Calculated properties

Al(Cu) Σ11 (113)/[1$\bar{1}$0] symmetric tilt grain boundary, fcc Al host with Cu at the boundary (replacing Al at the most compressed boundary site, coverage of one solute atom per 0.93 nm²) was studied in r²SCAN (remark: this method missed its lab check), where its segregation energy from a substitutional site in bulk Al (negative if bound) equals 0.05 eV.